Task: estimate the PBE+U result for Cu substituting for Mg (site 3 of 3) in MgZnO2 (space group Pm) (1 in 6).
Answer: calculated electronic gap between occupied and empty levels 1.178 eV

Q: What does r²SCAN+SOC give for W9Ga2Si16 (space group No. 1) (far pair)?
A: The calculated electronic gap between occupied and empty levels is 0.000 eV.

Q: What does DFT-LDA give for P_i^0 in Na4HgP2 (space group No. 166) (28-atom cell)?
A: The calculated electronic gap between occupied and empty levels is 0.135 eV.

Q: What does r²SCAN+rVV10 give for C_N in cubic cuprous nitride (1 in 8)?
A: The calculated electronic gap between occupied and empty levels is 0.000 eV.

Task: estimate the DFT (PBEsol) result for Fe_Mn (site 1 of 2) in Cs2Mn3S4 (space group No. 72) (16.7% Fe) (remark: not the ground state).
Answer: calculated electronic gap between occupied and empty levels 0.000 eV

Q: What does DFT (r2SCAN) give for V_Si^0 in diamond cubic silicon (32-atom cell)?
A: The calculated electronic gap between occupied and empty levels is 0.000 eV.

Task: estimate the DFT (PBEsol) result for V_In^0 (site 3 of 3) in ordered In0.75Al0.25N (space group No. 156) (32-atom cell) (remark: doubtful: the moment doesn't fit the electron count, so bands are partly filled on this k-mesh).
Answer: calculated electronic gap between occupied and empty levels 0.000 eV

Task: estimate the DFT (PBEsol) result for Al_Ge (site 7 of 9) in Ge3C (space group No. 8) (3.7% Al).
Answer: calculated electronic gap between occupied and empty levels 0.000 eV

Q: What does MS2 give for In2CS (space group No. 156) (under +1% of biaxial strain in the (0001) plane (on the ordered crystal's own axes))?
A: The calculated electronic gap between occupied and empty levels is 0.000 eV.

Task: estimate the LDA (VWN) result for Ag_Ge in orthorhombic germanium monosulfide (space group No. 62) (25% Ag).
Answer: calculated electronic gap between occupied and empty levels 0.000 eV

Q: What does DFT (PBE) give for N_S in MoSSe (space group No. 187) (25% N)?
A: The calculated electronic gap between occupied and empty levels is 0.000 eV.

Q: What does PBE+D3 give for V_Ga^0 (site 2 of 2) in InGa2Sb3 (space group No. 156) (24-atom cell)?
A: The calculated electronic gap between occupied and empty levels is 0.000 eV.

Q: What does GFN1-xTB (tight binding) give for Ge2Si (space group Imma)?
A: The calculated electronic gap between occupied and empty levels is 0.170 eV.

Q: What does DFT (r2SCAN) give for V_Ga^0 in ordered GaSb0.25As0.75 (space group No. 215) (32-atom cell)?
A: The calculated electronic gap between occupied and empty levels is 0.000 eV.

Q: What does HSE06@PBE give for H_i^0 in ordered LiCl0.5Br0.5 (space group No. 123) (32-atom cell)?
A: The calculated electronic gap between occupied and empty levels is 3.329 eV, the cell spin magnetic moment is 1 μB and the largest local spin magnetic moment μ_spin is 0.218 μB.

Q: What does DFT (PBE) give for Li substituting for Pb in PbCdTe2 (space group R-3m) (1 in 7)?
A: The calculated electronic gap between occupied and empty levels is 0.000 eV.